DFT results

formula & system & method & remark & net growth per cycle of ruthenium at a deposition temperature of 300 °C [atoms/nm²] \\
\hline
thermal ALD of Ru on Ru(0001) from Ru(tmm)(CO)3, then N2O & doses: 10 Pa for 2 s then 100 Pa for 10 s, with 5 s purges, tmm: trimethylenemethane & a mean-field microkinetic model on r2SCAN+rVV10//rev-vdW-DF2 (worse than guessing on published processes) & this model missed its lab check; the model has no sink for the precursor's carbon, so any that stays limits growth; self-limited growth, with solid C favoured & 2.4 \\